DFT results

We ran PBEsol on HSE06 geometries on Al on Hf's site next to Lu on Hf's site in monoclinic HfO2 in P21/c (charge -1, spin 1/2, about C1 symmetry, nucleus: Hf with 7 O at 2.07 to 2.21 Å, 3.17 Å from the atom with the most spin) (remark: this charge is never the stable one; the isotropic part lacks core polarization) and found that its isotropic ¹⁷⁷Hf hyperfine coupling a is -7.87 MHz and its axial ¹⁷⁷Hf hyperfine coupling b (A∥ = a + 2b) is -0.32 MHz.